DFT results

## MgCd3Te4 (Amm2), (010) surface, ending in half a plane of Cd2Te2 over MgCdTe2, from the bulk band edges
r²SCAN+rVV10 results
CBM depth below vacuum: 4.2 eV

## orthorhombic Cu2Sr3O5 (Immm)
DFT-r2SCAN results
magnetization M: 0.0 μB per atom

## CaV2O6 (C2/m), V on Ca's site
DFT-HSE06 results
trap level Et − Ev (3+/2+): 0.66 eV
trap depth Ec − Et (3+/2+): 3.85 eV
trap level Et − Ev (2+/+): 1.85 eV
trap depth Ec − Et (2+/+): 2.65 eV
trap level Et − Ev (+/0): 3.47 eV
trap depth Ec − Et (+/0): 1.04 eV

## triclinic BiAg6F12 (P-1), (010) slab, top layer a half layer of F, then Ag, a half layer of F and Ag
DFT-r2SCAN results
surface energy per unit area: 0.3 J m⁻²

## monoclinic Pd2BaS4 (P2_1/m), substitutional P impurity at the S site, site 2e at 0.03 0.25 0.79, in the growth that favours it most
r²SCAN with HSE06 band edges results
formation energy E_f of the defect with charge +1 for a Fermi level at the top of the valence band: 0.96 eV
formation energy E_f of the defect with charge -1 for a Fermi level at the top of the valence band: 3.02 eV

## SiO2 (I-42d), (110) surface, ending in O over Si, from the bulk band edges
DFT-r2SCAN results
valence band maximum below the vacuum level: 10.2 eV
lab value: SiO2 (amorphous): ionisation energy 9.4 eV

## monoclinic V3Ga2MgO8 (C2/m), (110) slab, top layer V, then Ga, from the bulk band edges
DFT-r2SCAN results
valence band maximum below the vacuum level: 4.3 eV

## monoclinic HfO2, interstitial H paired with a substitutional C impurity at the O site
DFT-HSE06 results
remark: C_O–H_i(+5) may not be converged
net magnetic moment of the defect with charge +5: 0 Bohr magnetons

## monoclinic GaK3Te3 (P2_1/c), (010) slab, top layer KTe, then KTe and K
r²SCAN+rVV10 results
isotropic surface stress f (tensile positive): -0.1 N/m

## orthorhombic Sn2Cu2La3 (Immm), (011) slab, top layer a half layer of La, then Sn
DFT-r2SCAN results
WF: 3.3 eV

## orthorhombic NiPt2Ge (Fmmm), (001) slab, top layer a half layer of Pt, then Ge
DFT-r2SCAN results
vertical relaxation of surface platinum (negative towards the centre of the slab): -0.29 angstrom

## BaMgO2 (Cmcm), F on O's site, site 4c at 0 0.69 0.25
DFT-HSE06 results
trap level Et − Ev (+/0): 4.65 eV
trap depth Ec − Et (+/0): 0.03 eV